Computed values

## Ti(NMe2)4 adsorbed on β-Si3N4(0001) with 6.0 OH and 6.0 NH per nm², 0.67 intact molecules per nm²
r2SCAN+rVV10 results
remark: not checked against measurements; the surface is metastable, as it has a lower form; at best metastable, as a reacted form is lower in r2SCAN+rVV10
electronic adsorption energy ΔE_ads, exothermic negative: -0.96 eV

## CoCp2 adsorbed on fluorinated wurtzite ZnO(10-10), with 11.9 F per nm², 0.75 intact molecules per nm²
rev-vdW-DF2//r2SCAN+rVV10 results
remark: not checked against measurements; a self-trapped state could be lower; the gap nearly closes, so it's sensitive to the cell and method; the surface is metastable, as it has a lower form
electronic adsorption energy ΔE_ads, exothermic negative: -2.17 eV

## SiI₃OH adsorbed on the Si-terminated (101̄1) surface of hexagonal MoSi₂
rev-vdW-DF2 results
remark: this method missed its lab check
adsorbate binding energy (negative = attractive): -0.82 eV
formation energy relative to H₂O(g), SiH₄(g), HI(g) and H₂(g): -3.63 eV

## HBr on Mo(110) with 3.6 preadsorbed Br atoms per nm², surface cell area 1.12 nm²
rev-vdW-DF2 results
remark: this method missed its lab check on clean surfaces
adsorbate binding energy (negative = attractive): -0.53 eV
shift in adsorption energy vs. the clean surface (positive if weaker): -0.01 eV